Simulation summary

MoIrPt8 (#83) was studied in MACE-MPA-0 (machine-learned potential), where its polycrystalline shear wave velocity equals 2.141 km/s and its Debye temperature from elastic constants equals 288.2 K.